DFT results

[r2SCAN] Sr2Ir3ZnGa4 in P-4m2, no. 115: width of the hyperbolic region = 0.00 eV, average interband ε₂ between 800 and 2500 nm = 43
[r2SCAN] IrGe4 in P3121, no. 152: B0 = 123 GPa
[r2SCAN] Ba2Pt3AgSn4 in P-4m2, no. 115: calculated band gap with SOC = 0.00 eV
[r2SCAN+rVV10] ordered Cs0.75K0.25H in Cmmm, no. 65: hull distance = 22 meV per atom, crystal binding energy relative to isolated atoms = 1.86 eV atom⁻¹, density = 3.17 g cm⁻³
[r2SCAN+rVV10] Ag3PdCl8 in R-3m, no. 166: local magnetic moment on Ag = 0.15 Bohr magnetons
[r2SCAN] ordered Pt2Ge0.5Si0.5 in P4/mmm, no. 123: shear modulus of elasticity = 66.7 GPa, modulus of elasticity = 181 GPa, Poisson's ratio = 0.36, density = 15.2 g cm⁻³, K = 206 GPa, A^U = 1.3
[r2SCAN] Y2AgZn4Al3 in P-4m2, no. 115: elastic constant C11 = 134 GPa, elastic constant C12 = 49.1 GPa, elastic constant C13 = 67.0 GPa, elastic constant C33 = 132 GPa, elastic constant C44 = 45.5 GPa, elastic constant C66 = 44.2 GPa
[r2SCAN+rVV10] livingstonite HgSb4S8: average electron effective mass = 0.43 m0
[r2SCAN] PrEuCuS3 in Pnma, no. 62: elastic constant C44 = 44.9 GPa, elastic constant C55 = 47.0 GPa, elastic constant C66 = 34.5 GPa
[HSE06] CsZn4Sb3 in P4/mmm, no. 123: calculated E_gap = 0.00 eV
[r2SCAN] Sc6RhAg5 in Cmmm: real part of the relative permittivity at 633 nm = -3.3, optical dielectric constant (imaginary part, 633 nm) = 7.0
[r2SCAN] BaMgGaSn2 in I-4m2, no. 119: imaginary part of the dielectric constant due to interband transitions at 3 eV = 16, imaginary part of the dielectric constant due to interband transitions at 5 eV = 5.4